compound & space group & theory & hole self-trapping energy [eV] & depth of the self-trapped hole's level [eV] \\
\hline
Na10H(CH3)(CN2)4 & P-1, #2 & r²SCAN+rVV10 & 1.37 & 2.71 \\